Calculated properties

Formula, Symmetry, System, Theory, Remark, Result
Y4Al4O11, Pm, -, DD-RSH-CAM, -, calculated energy gap between occupied and unoccupied states 3.564 eV
NaTmS2, R-3m, "(11-20)-oriented surface, thickness t = 3.9 Å", PBEsol, -, D(E) averaged from about 0.2 eV below to about 0.2 eV above EF 1.718 states/eV per atom; spin polarization near the Fermi level -99.67 %; max. atomic spin moment ms 1.679 Bohr magnetons
CdZnS2, P3m1, "neutral Cd monovacancy (V(Cd)) (site 3 of 3), supercell of 36 atoms", SCAN, "doubtful: the moment doesn't fit the electron count, so bands are partly filled on this k-mesh", calculated widest DOS gap near the Fermi level EF 1.650 eV; calculated energy gap between occupied and unoccupied states 0.000 eV
YCoRuGe2, I-4m2, "(100)-oriented surface, thickness t = 4.0 Å", PBEsol, -, γ_surf 1.8 J/m²
ScGe2 (scandium digermanide), C2/c, "Zr-on-Sc substitution (Zr(Sc)), 1 out of 10", r2SCAN+SOC, -, D(E) averaged from about 0.4 eV below to about 0.4 eV above EF 0.360 states/eV per atom
Ta2NbP3, -, "film, in (10-10) orientation,, ~10 Å thick ({11-20} of the parent hexagonal lattice), outermost Ta replaced by W", HSE06, -, D(E) averaged from about 0.2 eV below to about 0.2 eV above EF 0.390 states/eV per atom
CaPS3, P21/c, "Se-on-S substitution (Se(S)) (site 2 of 3), 1 out of 24", HSE06, -, calculated widest DOS gap near the Fermi level EF 4.192 eV; calculated energy gap between occupied and unoccupied states 4.192 eV
MgAl2O4, Cmcm, "Pt substituting for Mg, 1 in 6", B1WC, -, calculated widest DOS gap near the Fermi level EF 3.589 eV; calculated energy gap between occupied and unoccupied states 3.589 eV
RhZn15, P312, "neutral Zn monovacancy (V(Zn)) (site 1 of 5), 48-site supercell, μ_Rh at the Rh-rich limit", PET-MAD-S 1.6 (machine-learned potential), -, energy of formation 0.1 eV
MgCuSb, Cmc21, "Bi-on-Sb substitution (Bi(Sb)), 1 out of 8", r²SCAN, -, D(E) averaged from about 0.4 eV below to about 0.4 eV above EF 0.125 states/eV per atom
Nb2CN, P3m1, "neutral Nb monovacancy (V(Nb)) (site 2 of 4), supercell of 32 atoms", PBEsol, -, D(E) averaged from about 0.4 eV below to about 0.4 eV above EF 0.314 states/eV per atom
La4PdAg3, Pmm2, "neutral native La interstitial (La(i)), supercell of 32 atoms", PBEsol, -, D(E) averaged from about 0.4 eV below to about 0.4 eV above EF 0.984 states/eV per atom